Relaxed structures from a DFT study of the aqueous cleavage of the Ge-F bond of Ge(OH)3-F by HF2⁻; 3 further explicit waters

They can include metastable forms and fragments. Learned potentials proposed many of the starting structures.

The reactants' complex (3 F, 1 Ge, 10 H and 6 O atoms, charge -1, singlet), relaxed in B3LYP-D4 in a continuum of water:
20
pbc="F F F"
O -0.947 1.489 -0.605
Ge -1.233 1.152 1.104
O -1.691 -0.516 1.437
O 0.054 1.811 2.105
F -2.648 2.077 1.595
F 0.688 -1.909 -1.299
F 0.427 -2.061 0.969
O -1.558 -0.624 -2.126
O 2.08 0.124 1.516
O 1.756 0.675 -1.209
H -1.262 0.743 -1.195
H -0.931 -1.136 1.286
H 0.873 1.25 1.982
H 0.565 -2.008 -0.185
H -1.505 -0.449 -3.078
H -0.758 -1.159 -1.917
H 2.133 0.375 0.564
H 1.57 -0.712 1.488
H 1.484 -0.25 -1.381
H 0.902 1.129 -1.053

The products' complex (3 F, 1 Ge, 10 H and 6 O atoms, charge -1, singlet), relaxed in B3LYP-D4 in a continuum of water:
20
pbc="F F F"
O 1.64 -0.367 1.582
Ge 1.612 0.784 0.191
O 3.07 1.037 -0.823
O 0.058 1.618 -0.211
F -3.033 -0.79 -1.581
F 2.138 2.188 1.273
F 1.064 -0.636 -0.883
O -2.114 0.116 0.426
O -0.739 -1.731 1.841
O -0.643 -0.591 -3.038
H 1.9 0.098 2.394
H -0.019 -0.579 -2.284
H 0.025 2.484 0.227
H 3.076 0.4 -1.555
H -1.682 -0.598 0.971
H -2.633 -0.404 -0.691
H -1.362 0.713 0.173
H -0.981 -1.778 2.779
H -1.519 -0.683 -2.615
H 0.142 -1.282 1.822

An intermediate (3 F, 1 Ge, 10 H and 6 O atoms, charge -1, singlet), relaxed in B3LYP-D4 in a continuum of water:
20
pbc="F F F"
O 1.815 -0.887 0.46
Ge 0.334 -1.099 1.47
O -1.274 -1.226 0.652
O 0.436 -1.076 3.261
F 0.133 0.739 1.495
F 0.532 -2.956 1.431
F -2.222 2.112 -1.613
O 1.336 0.599 -1.845
O 0.234 2.754 -0.361
O -1.292 -0.084 -1.824
H 2.202 -1.755 0.261
H -1.508 -2.163 0.545
H 0.553 -1.981 3.59
H 0.187 2.086 0.355
H 1.591 0.051 -1.066
H -1.343 -0.52 -0.933
H -0.646 2.706 -0.783
H 1.099 1.464 -1.443
H -0.319 0.094 -1.944
H -1.846 1.142 -1.709
